DFT results

Within r²SCAN, RbAcPd2H6 (space group No. 15) is found to have an average QTAIM atomic volume of Rb of 30.2 Å^3, an average QTAIM atomic volume of Ac of 25.9 Å^3, an average QTAIM atomic volume of Pd of 25.2 Å^3 and an average QTAIM atomic volume of H of 10.6 Å^3.

Within r²SCAN, EuGe2-type CaSi2 (space group P-3m1) is found to have an average QTAIM atomic volume of Ca of 14.5 Å^3 and an average QTAIM atomic volume of Si of 24.9 Å^3.

Within r²SCAN, Ba2Sr2Ga3 (space group C2/m) is found to have an average QTAIM atomic volume of Ba of 35.9 Å^3, an average QTAIM atomic volume of Sr of 26.8 Å^3 and an average QTAIM atomic volume of Ga of 43.7 Å^3.

ReP3 (space group Pnma) was studied in r²SCAN, where its average QTAIM atomic volume of Re equals 15.6 Å^3 and its average QTAIM atomic volume of P equals 15.5 Å^3.

Within r²SCAN, Mn2CrGe (space group No. 216) is found to have an average QTAIM atomic volume of Mn of 13.2 Å^3, an average QTAIM atomic volume of Cr of 12.7 Å^3 and an average QTAIM atomic volume of Ge of 19.4 Å^3.

YbCd3O4 (space group No. 65) was studied in r²SCAN, where its average QTAIM atomic volume of Yb equals 13.1 Å^3, its average QTAIM atomic volume of Cd equals 14.7 Å^3 and its average QTAIM atomic volume of O equals 12.7 Å^3.

Within r²SCAN, FeGa3 (space group No. 136) is found to have an average QTAIM atomic volume of Fe of 13.2 Å^3 and an average QTAIM atomic volume of Ga of 16.3 Å^3.

Au4In3Ga4 (space group No. 71) was studied in r²SCAN, where its average QTAIM atomic volume of Au equals 24.5 Å^3, its average QTAIM atomic volume of In equals 20.1 Å^3 and its average QTAIM atomic volume of Ga equals 15.7 Å^3.

Within r2SCAN+U+rVV10, Cs4CuSb2Br12 (space group No. 12) is found to have an average QTAIM atomic volume of Cs of 37.9 Å^3, an average QTAIM atomic volume of Cu of 12.4 Å^3, an average QTAIM atomic volume of Sb of 19.3 Å^3 and an average QTAIM atomic volume of Br of 36.6 Å^3.

DyPSeS3 (space group No. 2) was studied in r2SCAN+rVV10, where its average QTAIM atomic volume of Dy equals 16.0 Å^3, its average QTAIM atomic volume of P equals 11.0 Å^3, its average QTAIM atomic volume of Se equals 32.1 Å^3 and its average QTAIM atomic volume of S equals 29.2 Å^3.

Within r²SCAN, perovskite-type SmRh3B is found to have an average QTAIM atomic volume of Sm of 15.8 Å^3, an average QTAIM atomic volume of Rh of 17.3 Å^3 and an average QTAIM atomic volume of B of 6.8 Å^3.

Within r2SCAN+U, Li4NiFeO6 (space group No. 5) is found to have an average QTAIM atomic volume of Li of 2.8 Å^3, an average QTAIM atomic volume of Ni of 6.5 Å^3, an average QTAIM atomic volume of Fe of 6.5 Å^3 and an average QTAIM atomic volume of O of 12.0 Å^3.

Within r²SCAN, Ni4RhPt (space group No. 123) is found to have an average QTAIM atomic volume of Ni of 10.6 Å^3, an average QTAIM atomic volume of Rh of 14.3 Å^3 and an average QTAIM atomic volume of Pt of 15.7 Å^3.

Mg2Fe3Sb (space group No. 166) was studied in r²SCAN, where its average QTAIM atomic volume of Mg equals 6.3 Å^3, its average QTAIM atomic volume of Fe equals 19.0 Å^3 and its average QTAIM atomic volume of Sb equals 27.9 Å^3.

Within r2SCAN+rVV10, ordered Rb0.5Li0.5Br (space group No. 63) is found to have an average QTAIM atomic volume of Rb of 28.6 Å^3, an average QTAIM atomic volume of Li of 3.8 Å^3 and an average QTAIM atomic volume of Br of 45.1 Å^3.

Within r2SCAN+rVV10, RbHgSiTe3 (space group C2/m) is found to have an average QTAIM atomic volume of Rb of 29.6 Å^3, an average QTAIM atomic volume of Hg of 31.0 Å^3, an average QTAIM atomic volume of Si of 16.2 Å^3 and an average QTAIM atomic volume of Te of 44.7 Å^3.